Formula; Symmetry; Method; Remark; Energy of mixing from In4Se3S and Zn4Se3S in the Pm-3m structure [meV/atom]
ZnIn3Se3S; Pm-3m; PBEsol; doubtful: the cell and its end members may not have kept one structure; 3.225
Zn3InSe3S; P4/mmm; r²SCAN; doubtful: the cell and its end members may not have kept one structure; -7.049